Computed values

With DD-PBE0 on HSE06 geometries, we obtain for a vanadium substitutional on Al in wurtzite aluminum nitride (charge -1, spin 3/2, about C1 symmetry, nucleus: V with 4 N at 2.06 to 2.11 Å, part of the defect and with the most spin) (remark: not checked against measurements; the sign means little, as η is near 1) a ⁵¹V nuclear quadrupole coupling constant (NQCC) of 5.40 MHz.
With DD-PBE0 on HSE06 geometries, we obtain for a defect pair of a vanadium substitutional on Si and interstitial H in 4H-silicon carbide (4H polytype, charge 0, spin 1, on the quasi-cubic site of Si, about Cs symmetry, nucleus: V with 1 H at 1.74 Å and 5 C at 1.97 to 2.54 Å, part of the defect and with the most spin) (remark: not checked against measurements) a ⁵¹V nuclear quadrupole coupling constant (NQCC) of -5.37 MHz.
With hybrid DFT (HSE06), we obtain for a vanadium substitutional on Mg in cubic magnesium oxide (MgO) [Fm-3m, no. 225] (charge +2, spin 1/2, about D4h symmetry, nucleus: V with 6 O at 1.90 to 1.99 Å, part of the defect and with the most spin) (remark: not checked against measurements) a ⁵¹V nuclear quadrupole coupling constant (NQCC) of -6.47 MHz and a η_EFG of 0.00.